crystal, symmetry, case, theory, result
K2ZnH2O, Cmcm, -, DFT-r2SCAN, volume per atom 18.3 Å3/atom
ReTaBaNaO6, #216, -, DFT-PBEsol, site magnetic moment (max.) 0.75 μ_B; saturation magnetization 0.00 T; magnitude of the spin polarisation P at the Fermi energy 0.00 %; energy of the lowest non-ferromagnetic order relative to the ferromagnetic state -74 meV per magnetic atom
MnZrO3, R3c, -, DFT-r2SCAN, crystal density 5.32 g cm⁻³; decomposition energy ΔEd (compound minus competing phases) 45 meV atom⁻¹; cohesive energy per atom 6.45 eV per atom
ScMnO3, #9, -, DFT-r2SCAN, bulk elastic modulus 175 GPa
ZrMgLu3N5, #8, -, DFT-r2SCAN, bulk elastic modulus 187 GPa
(023) ZnTi4N2 surface, #63, -, DFT-r2SCAN, γ_surf 2.17 J/m^2
IrLuO4, #62, -, DFT-r2SCAN, crystal density 9.33 g cm⁻³; decomposition energy ΔEd (compound minus competing phases) 58 meV atom⁻¹; cohesive energy per atom 5.85 eV per atom
Nb4Ge3, I222, -, DFT-r2SCAN, net spin moment 0.00 Bohr magnetons per atom
Fe2SBr2, #12, -, r2SCAN+rVV10, E_f -0.61 eV per atom
TaRhZn, P-62m, no spin, DFT-r2SCAN, volume per atom 15.0 Å3/atom
FeSrBa2N3, #148, -, DFT-r2SCAN, net spin moment 0.00 Bohr magnetons per atom
PdMgCa4Si2, #140, -, DFT-r2SCAN, crystal density 3.06 g cm⁻³; decomposition energy ΔEd (compound minus competing phases) 47 meV atom⁻¹; cohesive energy per atom 3.48 eV per atom; electronic density of states at the Fermi level N(EF) 0.18 per eV per atom